compound  case  functional  remark  result
AlBr2(ads) on Al3Ti(110) with Al termination  -  optB88-vdW//rev-vdW-DF2  the same calculation in rev-vdW-DF2 missed its lab check  formation energy (against Al(s), HBr(g) and H2(g)) -3.75 eV
Mo(N(CH3)2)2 adsorbed on Si-terminated Mo5Si3(110)  -  optB88-vdW//rev-vdW-DF2  the same calculation in rev-vdW-DF2 missed its lab check  formation energy (against Mo(s), CH4(g), NH3(g) and H2(g)) 2.68 eV
substitutional silicon defect (Si_C) near the SiO2-on-SiC interface (4H polytype, (11-20) plane)  0.3 Å into the 4H-SiC from interface 2, at a site bonded to 1 O + 3 Si, Fermi level at the VBM of 4H-SiC, against Si and graphite  HISS  one site in one model; not checked against measurements  formation energy (charge +1) -0.33 eV; formation energy (charge 0) 1.26 eV
CH3C(C)OH/Ir(211)  -  rev-vdW-DF2  this method missed its lab check  formation energy (against CH4(g), H2O(g) and H2(g)) 2.12 eV
CH3NCH adsorbed on Mo(111)  -  r²SCAN+rVV10//rev-vdW-DF2  the same calculation in rev-vdW-DF2 missed its lab check  formation energy (against CH4(g), NH3(g) and H2(g)) 1.40 eV
oxygen vacancy near the a-HfO2/a-InGaZnO4 interface  mixed Ga/In/Zn coordination (2/1/1), 2.0 Å inside a-InGaZnO4 from interface 2, EF at the top of the a-InGaZnO4 valence band, μ set by molecular O2  r2SCAN meta-GGA  one site in one model; not checked against measurements  formation energy (charge 0) 4.32 eV
Ta((CH3)3CN)(NH3) adsorbed on N-terminated ε-TaN(10-11)  -  optB88-vdW//rev-vdW-DF2  the same calculation in rev-vdW-DF2 missed its lab check  formation energy (against Ta(s), CH4(g), NH3(g) and H2(g)) 0.30 eV
N on O's site in amorphous InGaZnO4 (cooled at 3 K/ps)  at an O site originally bonded to Zn at 1.97 Å, In at 2.10 Å, In at 2.27 Å, In at 2.45 Å, Fermi level at the conduction band minimum, against ½N2 and ½O2  HSE06 hybrid DFT  a learned potential made the glass; not checked against measurements, and a related check on crystals missed; one site in one model  formation energy (charge +1) 5.49 eV; formation energy (charge -1) 3.87 eV
substitutional nitrogen impurity (N_O) in an amorphous oxide of In and Ga in the atomic ratio 1:2  O site originally coordinated by three Ga (1.93, 1.95, 1.97 Å) and one In (2.15 Å), EF at the CBM, referenced to ½N2 and ½O2  r2SCAN meta-GGA  a learned potential made the glass; not checked against measurements, and a related check on crystals missed; a single hole may be bound too weakly; one site in one model; may include the glass's own relaxation; includes a lasting rearrangement of the glass  formation energy (charge 0) 4.51 eV
N on O's site in amorphous In-Ga-Zn oxide (In:Ga:Zn = 3:1:1)  at an O site originally bonded to In at 2.09 Å, In at 2.12 Å, In at 2.15 Å, Fermi level at the conduction band minimum, against ½N2 and ½O2  HSE06 hybrid DFT  a learned potential made the glass; not checked against measurements, and a related check on crystals missed; one site in one model  formation energy (charge +1) 5.29 eV; formation energy (charge -1) 4.50 eV
N_O in amorphous In-Ga-Zn-O (In:Ga:Zn = 2:1:2)  O site originally coordinated by Zn (1.96 Å) and three In (2.10, 2.18, 2.33 Å), EF at the CBM, referenced to ½N2 and ½O2  DD-PBE0  a learned potential made the glass; not checked against measurements, and a related check on crystals missed; one site in one model; may include the glass's own relaxation; includes a lasting rearrangement of the glass  formation energy (charge +1) 5.23 eV
CH3CNHCH2 adsorbed at the Ni-terminated (100) face of δ-Ni2Si, with axes b < a < c  -  RPBE//rev-vdW-DF2  the same calculation in rev-vdW-DF2 missed its lab check  formation energy (against CH4(g), NH3(g) and H2(g)) 3.93 eV
TiF on the mixed nitrogen/titanium-terminated TiN (100) surface  -  r²SCAN+rVV10//rev-vdW-DF2  the same calculation in rev-vdW-DF2 missed its lab check  formation energy (against Ti(s), HF(g) and H2(g)) -0.61 eV
Al(N(CH3)2)Cp adsorbed on Al/Rh-terminated RhAl(110)  -  r²SCAN+rVV10//rev-vdW-DF2  the same calculation in rev-vdW-DF2 missed its lab check  formation energy (against Al(s), CH4(g), NH3(g) and H2(g)) 5.82 eV
CH3CCHCCH2 adsorbed on Al-terminated RuAl(100)  -  RPBE//rev-vdW-DF2  the same calculation in rev-vdW-DF2 missed its lab check  formation energy (against CH4(g) and H2(g)) 6.23 eV
adsorbed CH2NH2 on silicon-terminated MoSi2(10-11) (hexagonal polymorph)  -  optB88-vdW//rev-vdW-DF2  the same calculation in rev-vdW-DF2 missed its lab check; the surface itself rearranges  formation energy (against CH4(g), NH3(g) and H2(g)) 0.26 eV
CCNH2/Co(0001)  -  rev-vdW-DF2  this method missed its lab check  formation energy (against CH4(g), NH3(g) and H2(g)) 2.73 eV
SiCl3 on the Si-terminated IrSi(011) surface (axes b < a < c)  -  RPBE//rev-vdW-DF2  the same calculation in rev-vdW-DF2 missed its lab check; some starts fell apart, so it may be short-lived  formation energy (against HCl(g), SiH4(g) and H2(g)) -2.68 eV
F_O in amorphous In-Ga-Zn-O (In:Ga:Zn = 1:1:4)  where the host O had bonds of 1.82 Å to Ga and 1.89 and 1.92 Å to Zn, Fermi level at the bottom of the conduction band, with respect to 1/2 F2 and 1/2 O2  r2SCAN meta-GGA  a learned potential made the glass; not checked against measurements; one site in one model; in a larger cell the conduction band may take its electrons  formation energy (charge -1) 1.80 eV
Si(CH3)2(OH)/Ru(0001)  -  optB88-vdW//rev-vdW-DF2  the same calculation in rev-vdW-DF2 missed its lab check  formation energy (against CH4(g), SiH4(g), H2O(g) and H2(g)) -1.86 eV
CH3N(CH2)CH2CH2N(CH3)CH3 adsorbed on Al/Co-terminated CoAl(110)  -  r²SCAN+rVV10//rev-vdW-DF2  the same calculation in rev-vdW-DF2 missed its lab check; the slab's lower magnetic state isn't used  formation energy (against CH4(g), NH3(g) and H2(g)) 5.22 eV
molecular N2 interstitial defect in a-In2O3  site: beside a void, form at q = 0: N2 molecule, metal bonds: In at 2.60 Å on the first N, none on the second N, EC − EF = 0 eV, reference: N2(g)  HSE06 hybrid DFT  a learned potential made the glass; not checked against measurements; without dispersion; one site in one model  formation energy (charge 0) 1.79 eV
N on O's site in amorphous In-Ga-Zn oxide (In:Ga:Zn = 2:2:1)  at an O site originally bonded to In at 2.12 Å, Zn at 2.13 Å, In at 2.19 Å, In at 2.25 Å, Fermi level at the conduction band minimum, against ½N2 and ½O2  DD-PBE0  a learned potential made the glass; not checked against measurements, and a related check on crystals missed; one site in one model  formation energy (charge +1) 5.67 eV; formation energy (charge -1) 3.20 eV
substitutional nitrogen impurity (N_O) in an amorphous oxide of Ga and Zn in the atomic ratio 2:1  relative to half a molecule each of N2 and O2, electron chemical potential at the CBM, O site originally bonded to Ga at 1.86, 1.92 and 2.02 Å  HSE06 hybrid DFT  a learned potential made the glass; not checked against measurements, and a related check on crystals missed; one site in one model; includes a lasting rearrangement of the glass  formation energy (charge +1) 6.19 eV
interstitial chlorine in amorphous indium gallium zinc oxide (In:Ga:Zn = 1:1:2)  at a site where it rests at charge -1 as a chloride ion, with Cl bonded to In at 2.59 Å, Zn at 2.71 Å, In at 2.90 Å, Fermi level at the conduction band minimum, against ½Cl2  DD-PBE0  a learned potential made the glass; not checked against measurements; one site in one model  formation energy (charge -1) -1.69 eV
Y replacing Al near the interface of an amorphous Al2O3 layer on amorphous In3GaZn2O8  0.5 Å into the amorphous In3GaZn2O8 from interface 1, at a site bonded to 5 O, Fermi level at the VBM of amorphous In3GaZn2O8, against hcp Y and fcc Al  HISS  one site in one model; a hybrid's energy for a metal is a doubtful reference; not checked against measurements  formation energy (charge 0) -0.58 eV
Al(C2H5)(MeCp) adsorbed on Al/Sc-terminated Al3Sc(111)  -  optB88-vdW//rev-vdW-DF2  the same calculation in rev-vdW-DF2 missed its lab check  formation energy (against Al(s), CH4(g) and H2(g)) 6.24 eV
interstitial oxygen in amorphous indium gallium zinc oxide (In:Ga:Zn = 1:3:6)  at a site where it rests at charge 0 as a peroxide ion, with O bonded to Ga at 1.92 Å, Zn at 2.13 Å, Zn at 2.19 Å, and O bonded to Zn at 2.08 Å, Ga at 2.08 Å, Fermi level at the conduction band minimum, against ½O2  HISS  a learned potential made the glass; not checked against measurements, and a related check on crystals missed; one site in one model; includes a lasting rearrangement of the glass  formation energy (charge -2) -2.32 eV
Al(N(CH3)2)2Cp adsorbed on the Al/Ir-terminated IrAl(110) surface  -  RPBE//rev-vdW-DF2  the same calculation in rev-vdW-DF2 missed its lab check  formation energy (against Al(N(CH3)2)2Cp(g)) -1.28 eV; formation energy (against Al(s), CH4(g), NH3(g) and H2(g)) 9.68 eV
one added water molecule (whole or as two hydroxyls) in amorphous In-Ga oxide (In:Ga = 1:5)  at a site beside a void where it rests at charge 0 as two hydroxyls, with O bonded to Ga at 1.92 Å, Ga at 2.02 Å, and O bonded to In at 2.18 Å, In at 2.21 Å, Fermi level at the conduction band minimum, against water vapour  HSE06 (relaxed in HSE06)  a learned potential made the glass; not checked against measurements, and a related check on crystals missed; without dispersion; one site in one model  formation energy (charge 0) -1.14 eV
CHCHCHCCO/Cu(111)  -  r²SCAN+rVV10//rev-vdW-DF2  the same calculation in rev-vdW-DF2 missed its lab check  formation energy (against CH4(g), H2O(g) and H2(g)) 8.48 eV
Nb(CH3)3(ads) on NbSi2(10-12) with Si termination  -  rev-vdW-DF2  this method missed its lab check; the surface itself rearranges  formation energy (against Nb(s), CH4(g) and H2(g)) 1.38 eV